Calculated properties

amorphous Ga-Zn-O with Ga:Zn = 2:1, Ga atom (bonded to 5 O at 1.87 to 2.14 Å), non-defective cell, melt-quench realization 5
functional: HSE06 on r²SCAN geometries
remark: such values missed their lab check; a learned potential made the glass
quadrupole coupling C_Q of ⁷¹Ga: 13.7 MHz

amorphous In-Ga oxide (In:Ga = 1:5), Ga atom (bonded to 5 O; 3.71 Å from the defect) at an O vacancy (charge +2; the missing O was bonded to 1 In and 2 Ga; nearest metals Ga at 2.5 Å, In at 2.7 Å, In at 3.4 Å, Ga at 3.6 Å and Ga at 3.7 Å)
functional: LAK on r²SCAN geometries
remark: such values missed their lab check; a learned potential made the glass; includes a lasting rearrangement of the glass; the sign means little, as η is near 1
quadrupole coupling C_Q of ⁷¹Ga: 15.3 MHz

amorphous In-Ga-O with In:Ga = 1:2, Ga atom (bonded to 5 O; 3.26 Å from the defect) at interstitial H (charge -1; as a hydroxyl; nearest metals Ga at 2.5 Å, Ga at 2.6 Å, In at 2.9 Å, In at 3.1 Å and Ga at 3.3 Å)
functional: HSE06 on r²SCAN geometries
remark: such values missed their lab check; a learned potential made the glass; it may ionize in a larger cell; metals trap two of the electrons, and in HSE06 such forms are almost never as stable as charge +1
quadrupole coupling C_Q of ⁷¹Ga: -15.1 MHz

amorphous Ga2O3, Ga atom (bonded to 4 O; 3.85 Å from the defect) at interstitial H (charge -1; as a hydroxyl; nearest metals Ga at 2.4 Å, Ga at 2.4 Å, Ga at 2.6 Å, Ga at 2.6 Å and Ga at 2.6 Å)
functional: LAK on r²SCAN geometries
remark: such values missed their lab check; a learned potential made the glass; metals trap two of the electrons; includes a lasting rearrangement of the glass
quadrupole coupling C_Q of ⁷¹Ga: -19.1 MHz

amorphous In-Ga-O with In:Ga = 2:1, Ga atom (bonded to 6 O at 1.90 to 2.21 Å), non-defective cell, melt-quench realization 6
functional: r2SCAN
remark: such values missed their lab check; a learned potential made the glass
quadrupole coupling C_Q of ⁷¹Ga: 16.5 MHz
field-gradient asymmetry η: 0.31

a-InGaZnO (In:Ga:Zn = 1:4:1), Ga atom (bonded to 5 O; 2.78 Å from the defect) at interstitial H (charge +1; as a hydroxyl; nearest metals Ga at 2.4 Å, Ga at 2.4 Å, Zn at 2.4 Å, Ga at 2.8 Å and Zn at 3.1 Å)
functional: LAK on r²SCAN geometries
remark: such values missed their lab check; a learned potential made the glass; the sign means little, as η is near 1
quadrupole coupling C_Q of ⁷¹Ga: -10.6 MHz

a-InGaZnO (In:Ga:Zn = 1:2:1), Ga atom (bonded to 4 O; 2.70 Å from the defect) at interstitial H (charge +1; as a hydroxyl; nearest metals Ga at 2.4 Å, Ga at 2.5 Å, In at 2.6 Å, Ga at 2.7 Å and In at 3.0 Å)
functional: HSE06 on r²SCAN geometries
remark: such values missed their lab check; a learned potential made the glass
quadrupole coupling C_Q of ⁷¹Ga: -18.2 MHz

amorphous Ga-Zn-O with Ga:Zn = 1:1, Ga atom (bonded to 4 O; 2.93 Å from the defect) at interstitial H (charge -1; as a hydroxyl; nearest metals Zn at 2.4 Å, Ga at 2.5 Å, Ga at 2.6 Å, Zn at 2.6 Å and Ga at 2.9 Å)
functional: r2SCAN
remark: such values missed their lab check; a learned potential made the glass; metals trap two of the electrons
quadrupole coupling C_Q of ⁷¹Ga: -19.5 MHz
field-gradient asymmetry η: 0.75

amorphous Ga-Zn-O with Ga:Zn = 5:1, Ga atom (bonded to 4 O at 1.83 to 1.87 Å) (the 2nd highest in coupling of 3 such), non-defective cell, melt-quench realization 4
functional: r2SCAN
remark: such values missed their lab check; a learned potential made the glass
quadrupole coupling C_Q of ⁷¹Ga: 12.6 MHz
field-gradient asymmetry η: 0.38

a-InGaZnO (In:Ga:Zn = 1:3:6), Ga atom (bonded to 4 O at 1.81 to 1.90 Å), non-defective cell, melt-quench realization 5
functional: HSE06 on r²SCAN geometries
remark: such values missed their lab check; a learned potential made the glass
quadrupole coupling C_Q of ⁷¹Ga: -10.8 MHz

amorphous In-Ga-O with In:Ga = 1:1, Ga atom (bonded to 5 O at 1.86 to 2.08 Å) (the lower in coupling of 2 such), non-defective cell, melt-quench realization 6
functional: HSE06 on r²SCAN geometries
remark: such values missed their lab check; a learned potential made the glass
quadrupole coupling C_Q of ⁷¹Ga: -11.9 MHz

a-InGaZnO (In:Ga:Zn = 2:3:1), Ga atom (bonded to 4 O; 2.58 Å from the defect) at an O vacancy (charge +2; the missing O was bonded to 1 In and 2 Ga; nearest metals In at 1.9 Å, Ga at 2.5 Å, Ga at 2.6 Å, Ga at 3.0 Å and Ga at 3.3 Å)
functional: r2SCAN
remark: such values missed their lab check; a learned potential made the glass
quadrupole coupling C_Q of ⁷¹Ga: 13.7 MHz
field-gradient asymmetry η: 0.71

amorphous In-Ga-Zn oxide (In:Ga:Zn = 3:2:1), Ga atom (bonded to 4 O at 1.83 to 1.89 Å) (the lower in coupling of 2 such), defect-free, quenched sample 7
functional: HSE06 on r²SCAN geometries
remark: such values missed their lab check; a learned potential made the glass
quadrupole coupling C_Q of ⁷¹Ga: -14.3 MHz

a-InGaZnO (In:Ga:Zn = 1:1:4), Ga atom (bonded to 4 O; 3.81 Å from the defect) at an O vacancy (charge +2; the missing O was bonded to 1 Ga and 2 Zn; nearest metals Zn at 2.1 Å, Zn at 2.3 Å, Ga at 2.9 Å, Zn at 3.1 Å and Zn at 3.2 Å)
functional: r2SCAN
remark: such values missed their lab check; a learned potential made the glass
quadrupole coupling C_Q of ⁷¹Ga: -13.0 MHz
field-gradient asymmetry η: 0.58

amorphous Ga-Zn-O with Ga:Zn = 1:5, Ga atom (bonded to 4 O; 3.04 Å from the defect) at an O vacancy holding one H (charge -1; as H on metal; the missing O was bonded to 4 Zn; nearest metals Zn at 1.6 Å, Zn at 1.8 Å, Zn at 1.8 Å, Zn at 2.5 Å and Zn at 3.4 Å)
functional: r2SCAN
remark: such values missed their lab check; a learned potential made the glass; metals trap two of the electrons, and in HSE06 such forms are almost never as stable as charge +1
quadrupole coupling C_Q of ⁷¹Ga: 18.0 MHz
field-gradient asymmetry η: 0.74